Formula & Space group & Method & Remark & Result \\
\hline
Ni3AuGa2 & P4/mmm & DFT (r2SCAN) & - & field gradient Vzz (Ga) 0.49 ×10²¹ V/m²; field gradient's asymmetry (Ga) 0.00; quadrupole coupling size (Ga) 2.04 MHz; highest NQR line (Ga) 1.02 MHz \\
Gd1 O1 P1 Zn1 & R-3m, #166 & DFT (r2SCAN) & - & quadrupole coupling size (Zn) 9.60 MHz; highest NQR line (Zn) 2.88 MHz; field gradient Vzz (P) 0.38 ×10²¹ V/m²; field gradient's asymmetry (P) 0.03; field gradient Vzz (O) -1.54 ×10²¹ V/m²; field gradient's asymmetry (O) 0.01 \\
titanium(IV) sulfide & R-3m, #166 & r2SCAN+rVV10 & - & hole mass (in the ab plane) 0.18 m_e; hole mass (along c) 5.0 m_e \\
ThAg2P2 & P-3m1 & DFT (r2SCAN) & - & electron density of states mass 4.2 m_e; effective density of conduction states at 300 K 2.2e+20 per cm³; distance to the next conduction band 0.62 eV; hole mass 0.53 m_e; hole density of states mass 1.1 m_e; effective density of valence states at 300 K 3e+19 per cm³ \\
Ga1 Pd1 Zr2 & Amm2, #38 & DFT (r2SCAN) & - & elastic constant (C44) 26.3 GPa; elastic constant (C55) 67.6 GPa; elastic constant (C66) 87.7 GPa \\
Ga1 Pd2 Y1 & Pnma, #62 & DFT (r2SCAN) & - & plasma frequency 3.51 eV; rms Fermi velocity 3.87 ×10⁵ m/s; resistivity times mean free path 17.0 ×10⁻¹⁶ Ω m²; lowest plasma frequency 2.88 eV; highest plasma frequency 4.37 eV; resistivity times mean free path along best axis 11.3 ×10⁻¹⁶ Ω m² \\
Bi1 Na1 S4 Si1 & P2$_{1}$/c, #14 & DFT (r2SCAN) & - & mean Bader basin volume (Na) 10.7 Å³; mean Bader basin volume (Bi) 22.6 Å³; mean Bader basin volume (Si) 5.5 Å³; mean Bader basin volume (S) 32.9 Å³ \\
As2 O4 Sn1 & P2$_{1}$/c, #14 & DFT (r2SCAN) & - & mean Bader charge (Sn) 1.46 e; mean Bader charge (As) 1.78 e; mean Bader charge (O) -1.25 e \\
sodium hexafluoroantimonate(V) & Fm-3m, #225 & GW (G0W0 from r2SCAN) & - & calculated least direct gap 11.08 eV; quasiparticle weight at valence top 0.81; quasiparticle weight at conduction bottom 0.89; calculated band gap with spin-orbit coupling 11.07 eV; calculated least direct gap with spin-orbit coupling 11.07 eV \\
Cs1 Cu1 F6 Mg1 & Imma, #74 & DFT (r2SCAN) & - & net moment 0.00 μB per atom \\
Fe1 Ga5 Rh6 & Cmmm, #65 & DFT (r2SCAN) & - & net moment 0.00 μB per atom \\
Be1 Cr1 Dy3 S7 & P6$_{3}$, #173 & DFT (r2SCAN) & - & quadrupole coupling size (Cr) 3.87 MHz; highest NQR line (Cr) 1.94 MHz \\
LaCuSnS3 & Pnma & DFT (r2SCAN) & - & nearest neighbours (Cu–S) 2.28 Å; nearest neighbours (Sn–S) 2.71 Å; nearest neighbours (La–S) 2.83 Å \\
Fe1 Hf3 Si3 & C2/m, #12 & DFT (r2SCAN) & - & volume 16.0 Å³ per atom \\
C15H10O2 & P-1 & hybrid DFT (HSE06) & - & calculated band gap 3.41 eV \\
potassium metathiosilicate & C2/m, #12 & r2SCAN+rVV10 & - & energy of formation -1.31 eV per atom \\
Y3Pt3Ga8 & C2/m & DFT (r2SCAN) & - & states at the Fermi level per eV per atom of its element (Y 4d) 0.49; states at the Fermi level per eV per atom of its element (Pt 5d) 0.18; states at the Fermi level per eV per atom of its element (Ga 4s) 0.036; states at the Fermi level per eV per atom of its element (Ga 4p) 0.21 \\
Al1 C2 P1 Ta4 & P-6m2, #187 & DFT (r2SCAN) & - & colour CIELAB (L*) 74; colour CIELAB (a*) 1; colour CIELAB (b*) -1; colour CIELAB (C*) 2 \\
Ba2 Mg6 Sn3 & P-62m, #189 & DFT (r2SCAN) & - & energy of formation -0.43 eV per atom \\
MnC₆N₂H₄Br₂ & P2₁, #4 & r2SCAN+rVV10 & - & hole density of states mass 5.8 m_e; effective density of valence states at 300 K 3.5e+20 per cm³; distance to the next valence band of its spin 0.00 eV \\
Ba6Sr2Au & Fm-3m & DFT (r2SCAN) & - & mean Bader charge (Ba) 0.60 e; mean Bader charge (Sr) -0.81 e; mean Bader charge (Au) -1.84 e \\
S2 Sn1 Zr1 & P6$_{3}$/mmc, #194 & DFT (r2SCAN) & - & electrons per atom (filled shells, Zr 4d) 2.9; electrons per atom (filled shells, Sn 5s) 1.8; band centre from the Fermi level (filled shells, Sn 5s) -6.44 eV; electrons per atom (filled shells, Sn 5p) 2.0; electrons per atom (filled shells, S 3p) 4.6; band centre from the Fermi level (filled shells, S 3p) -3.60 eV \\
Sc6P2TeSe3 & C2/m & DFT (r2SCAN) & - & plasma frequency 2.41 eV; rms Fermi velocity 3.60 ×10⁵ m/s; resistivity times mean free path 32.5 ×10⁻¹⁶ Ω m²; lowest plasma frequency 1.60 eV; highest plasma frequency 3.23 eV; resistivity times mean free path along best axis 19.1 ×10⁻¹⁶ Ω m² \\
Cu2 Ga1 La1 & R-3m, #166 & DFT (r2SCAN) & metallic, and in good metals electrons carry most of the heat & bulk over shear modulus 2.93; longitudinal sound speed 4.03 km/s; transverse sound speed 1.95 km/s; mean sound speed 2.19 km/s; Debye temperature 243 K; minimum lattice thermal conductivity 0.61 W/(m K) \\